compound; space group; system; theory; remark; result
CaHfIrAl intermetallic; F-43m; -; DFT (LDA); -; "reciprocal of the direction-averaged inverse hole effective mass 0.588 m_e; median optical excitation energy 2.398 eV"
BaSrV2O7 (barium strontium vanadium oxide); C2; -; DFT-PBEsol; -; "reciprocal of the direction-averaged inverse hole effective mass 3.075 m_e; maximum zone-centre phonon frequency ω_max of the modelled cell 896.4 cm-1"
BaSrO4; Cmmm; -; BEEF-vdW; -; reciprocal of the direction-averaged inverse hole effective mass 2.935 m_e
Li2MgZnAs2 (lithium magnesium zinc arsenide); P-4m2; 1/1 superlattice; DFT-PBEsol; -; "reciprocal of the direction-averaged inverse hole effective mass 0.188 m_e; arithmetic mean of the Voigt and Reuss shear moduli 39.70 GPa; E_VRH 95.65 GPa; ν (Hill average) 0.204; longitudinal wave velocity of the polycrystalline aggregate 5.267 km s⁻¹; shear sound speed (polycrystalline) 3.210 km s⁻¹"
SnGe3S3Te; Pm; -; DFT (LDA); -; reciprocal of the direction-averaged inverse hole effective mass 0.763 m_e
TlZnRhI6; P312; -; r2SCAN-L; -; reciprocal of the direction-averaged inverse hole effective mass 2.208 m_e
LiTiNO; P-6m2; -; DFT (LDA); -; "reciprocal of the direction-averaged inverse hole effective mass 1.099 m_e; arithmetic mean of the Voigt and Reuss shear moduli 74.01 GPa; E_VRH 197.4 GPa; C11 265.8 GPa; C12 217.2 GPa"
LiAuMoO4 (lithium gold molybdenum oxide); I-4; -; PBEsol+U; doubtful; reciprocal of the direction-averaged inverse hole effective mass 2.869 m_e
SrCdC2N4; Cmcm; -; DFT-PBEsol; -; "reciprocal of the direction-averaged inverse hole effective mass 1.801 m_e; maximum zone-centre phonon frequency ω_max of the modelled cell 2201 cm-1"
CsLiHgSe2 (cesium lithium mercury selenide); I-4m2; -; DFT (r2SCAN); -; reciprocal of the direction-averaged inverse hole effective mass 0.473 m_e
CsCu2VS4 (cesium copper vanadium sulfide); Ama2; -; DFT-PBEsol; -; "reciprocal of the direction-averaged inverse hole effective mass 1.320 m_e; arithmetic mean of the Voigt and Reuss shear moduli 11.96 GPa; E_VRH 30.89 GPa; maximum zone-centre phonon frequency ω_max of the modelled cell 481.4 cm-1; ν (Hill average) 0.291; longitudinal wave velocity of the polycrystalline aggregate 3.211 km s⁻¹"
LiSbF6; Fm-3m; -; DFT-PBEsol; doubtful; reciprocal of the direction-averaged inverse hole effective mass 3.155 m_e
MgZnHg2S4 (magnesium zinc mercury sulfide); Cm; -; DFT (r2SCAN); -; "reciprocal of the direction-averaged inverse hole effective mass 0.321 m_e; arithmetic mean of the Voigt and Reuss shear moduli 19.13 GPa; E_VRH 52.07 GPa; ν (Hill average) 0.361; longitudinal wave velocity of the polycrystalline aggregate 4.005 km s⁻¹"
KBSiS4; I-4; -; HLE16; doubtful; reciprocal of the direction-averaged inverse hole effective mass 2.002 m_e
Zr3Se3S2Te; P1; -; DFT (r2SCAN); -; reciprocal of the direction-averaged inverse hole effective mass 0.344 m_e
YScIn2N4 (yttrium scandium indium nitride); R-3m; -; SCAN+rVV10; -; reciprocal of the direction-averaged inverse hole effective mass 0.425 m_e
InAlBP3; Pmn21; -; TASK; -; reciprocal of the direction-averaged inverse hole effective mass 0.277 m_e
Na2BaP2 (sodium barium phosphide); I4/mmm; -; DFT (r2SCAN); -; reciprocal of the direction-averaged inverse hole effective mass 0.509 m_e
Sr2CaPbS4 (strontium calcium lead sulfide); P2/m; -; rev-vdW-DF2; -; reciprocal of the direction-averaged inverse hole effective mass 0.626 m_e
Rb2NaAsBr2Cl4; I4/mmm; -; DFT-PBEsol; doubtful; reciprocal of the direction-averaged inverse hole effective mass 2.444 m_e
Ba2MgCrO6 (barium magnesium chromium oxide); Fm-3m; -; DFT (r2SCAN); doubtful; reciprocal of the direction-averaged inverse hole effective mass 2.037 m_e
CaInP (calcium indium phosphide); P3m1; -; DFT (r2SCAN); -; reciprocal of the direction-averaged inverse hole effective mass 0.285 m_e
Ba2Bi2O2Te2S; C2/m; -; DFT (LDA); doubtful; reciprocal of the direction-averaged inverse hole effective mass 0.409 m_e
CsTlCu2Br4 (cesium thallium copper bromide); I222; -; DFT (r2SCAN); -; "reciprocal of the direction-averaged inverse hole effective mass 2.651 m_e; maximum zone-centre phonon frequency ω_max of the modelled cell 301.2 cm-1"